Calculated properties

Task: estimate the r2SCAN with half a core hole result for the mean spectrum of 48 random O atoms in amorphous indium gallium zinc oxide with an atomic ratio of In:Ga:Zn = 4:2:3 (defects: none, broadening: 1 eV, energy calibration: ZnO peak (expt.)) (remark: not checked against measurements; a learned potential made the glass).
Answer: O K-edge absorption intensity at the top of peak 1 of 2 (as a cross section) 0.90 Mb and oxygen K-edge photoabsorption cross section at peak 2 of 2 0.88 Mb